DFT results

Formula	Space group	Case	Method	Remark	Result
ZrC (zirconium monocarbide)	Fm-3m	in tension along [100], other stresses relaxed	RPBE	-	σ<sub>true</sub> (tension, ε = 1%) 3.76 GPa; σ<sub>true</sub> (tension, ε = 2.5%) 8.69 GPa; σ<sub>true</sub> (tension, ε = 5%) 15.2 GPa; σ<sub>true</sub> (tension, ε = 7.5%) 19.9 GPa
CoCp2 adsorbed on amorphous HfO2 with 6.7 F per nm²	-	coverage 0.84 per nm², intact	rev-vdW-DF2//r2SCAN+rVV10	not checked against measurements; one small patch, and a learned potential made the glass; the surface is metastable, as it has a lower form	adsorption energy (negative if bound) -0.96 eV
Al(N(CH3)2)(acac) adsorbed on Al-terminated NiAl(100)	-	acac: acetylacetonate	r2SCAN+rVV10//rev-vdW-DF2	the same calculation in rev-vdW-DF2 missed its lab check	ΔE<sub>form</sub>, energy zero set by solid Al and CH<sub>4</sub>, H<sub>2</sub>O, NH<sub>3</sub> and H<sub>2</sub> gases 2.58 eV
zincblende indium(III) phosphide	-	Ga substituting for P, charge 0, spin 1, about C3v symmetry, nucleus: Ga with 4 In at 2.54 to 2.69 Å, part of the defect and with the most spin	PBEsol on HSE06 geometries	the ground state is unsure	atomic spin population (Voronoi partitioning) 0.524 electrons
bare monoclinic ZrO2(001)	-	O atom (in ClMoO2; bonded to Mo, and to Zr of the surface; O-Mo 1.78 Å, O-surface Zr 2.14 Å) of reacted MoO2Cl2 (split into ClMoO2 (on O and Zr) and Cl (on Zr)), coverage 0.93 per nm²	HSE06 ΔSCF on r2SCAN+rVV10 geometries	not checked against measurements; the surface is metastable, as it has a lower form; other products may be lower	O 1s XPS chemical shift referenced to the O atom bonded to Mo in the free MoO<sub>2</sub>Cl<sub>2</sub> molecule -1.65 eV
cubic aluminium arsenide	-	interstitial H atom paired with an Al vacancy defect, in its lowest form at each charge	hybrid DFT (HSE06)	not checked against measurements	relaxation volume (charge state -1, electron reservoir at the VBM) -3.0 Å³; V<sub>rel</sub> (q = -1, E<sub>F</sub> = CBM) 0.3 Å³; lowest (most negative or least positive) strain derivative of the formation energy among defect orientations, (001) biaxial tension, charge state -1, Fermi level at the valence band maximum -7 meV/%; largest (most positive) strain derivative of the formation energy among defect orientations, (001) biaxial tension, charge state -1, Fermi level at the valence band maximum 26 meV/%; lowest slope of formation energy vs. tensile strain among defect orientations, uniaxial stress along [110], charge -1, Fermi level at the valence band maximum -19 meV/%; max ∂E<sub>form</sub>/∂ε for [110] uniaxial stress, tension positive, maximum taken over orientations, charge state q = -1, ε<sub>F</sub> = VBM 25 meV/%
cuprite (dicopper oxide)	-	interstitial H atom, net spin 1 μB at charge 0 and 0 μB at charge -1, in a metastable form at charge 0	DFT (r2SCAN)	-	mass-weighted displacement ΔQ between charge states 0 and -1 7.43 amu^½ Å; maximum ionic displacement between the 0 and -1 charge states 0.91 Å
β-gallia	C2/m	O vacancy defect paired with Al substituting for Ga, on the Ga site with 6 O neighbours at a mean 2.00 Å and the O site with 3 Ga neighbours at a mean 1.87 Å, net spin 1 μB at charge +1 and 0 μB at charge 0, in a metastable form at charge +1	hybrid DFT (HSE06)	one charge is never the lowest (negative U); the pair isn't bound at some charges	mass-weighted displacement ΔQ between charge states +1 and 0 3.38 amu^½ Å; maximum ionic displacement between the +1 and 0 charge states 0.25 Å
Pt_Ru in a-Ru<sub>70</sub>Ta<sub>30</sub>	-	mean over sites	PBEsol on r2SCAN geometries	not checked against measurements; a learned potential made the glass	substitution energy relative to bulk Pt and bulk Ru -0.45 eV
α-cristobalite SiO<sub>2</sub>(101) slab bearing 4.9 single silanols (≡Si-OH) per square nanometer of surface	-	band of the Hf-O stretch of OH bonded to Hf (mixed with the bend of OH bonded to Hf; the lower in wavenumber of 2 such; one mode per cell) at the reacting site before the step O-Hf(C5H5)(OH)2* + H2O → O-Hf(OH)3* + CpH (earlier: HfCp(NMe2)3 binds at O-H and loses NMe2 as HNMe2, then H2O replaces the grafted group's NMe2 with OH, releasing HNMe2 (twice)), 1.6 nm² cell	r2SCAN+rVV10	less sure, as it couples to atoms that were held	contribution of the assigned motion to the band 47 %
otherwise H-covered Si(110)	-	band of the Si-H stretch of SiH2 bonded to Cl and Ge (the higher in wavenumber of 2 such; one mode per cell) at the reacting site after the step SiH2Cl2(g) → SiH2Cl* + Cl* (at two bonded surface atoms (bare Si and bare Ge)), 1.3 nm² cell	rev-vdW-DF2	the product may have lower forms	harmonic frequency 2181 cm^-1
bare rutile TiO2(110)	-	ordered monolayer of the thiol C11H25NS (R-SH → RS* + H*, R = 11-aminoundecyl, H* on a surface anion), 5.23 molecules per nm², 2 per cell	BEEF-vdW on rev-vdW-DF2 geometries	this kind of calculation missed its lab check; sensitive to the slab's thickness; such changes were mostly too negative; not every molecule is bonded to the surface; protons moved, so the layer isn't quite the equation's product	vacuum level shift ΔE<sub>vac</sub> on coating, excluding band bending -0.31 eV
Ge-N bond-breaking reaction in wet etching of an oxidized germanium nitride surface (modeled as the cluster GeF<sub>3</sub>-NH<sub>2</sub>) by aqueous HF	-	3 further explicit waters, etchant at 1 mol/L, associative path	LC-ωPBE-D3(BJ)/SMD//B3LYP-D4	this method missed its lab check; the change with temperature is unreliable	log₁₀(k<sub>TST</sub>/s⁻¹) per bond (80 °C, [etchant] = 1 M) -1.3
initially bare 4H-SiC(11-20) after adsorption of 11.2 H per nm²	-	removal of one surface atom as SiH4(g), 1.07 nm² cell	rev-vdW-DF2//r2SCAN+rVV10	not checked against measurements; an upper bound	removal energy at the easiest site found, with any ligands taken from the surface 7.23 eV
bare Al(111)	-	ordered monolayer of the carboxylic acid C13H10O2 (R-COOH → RCOO* + ½ H2, R = biphenyl-4-yl), 3.63 molecules per nm², 1 per cell	r2SCAN+rVV10 on rev-vdW-DF2 geometries	not checked against measurements	surface work function prior to functionalisation 4.17 eV
reactant complex of the gas-phase ligand exchange Ni(EtCp)2 + AlCl3 → Ni(EtCp)Cl + Al(EtCp)Cl2	-	triplet	ωB97X-D3(BJ)	-	Al–C distance (bond formed in the reaction) 2.17 Å; Mayer bond order of the Al–C bond formed in the reaction 0.58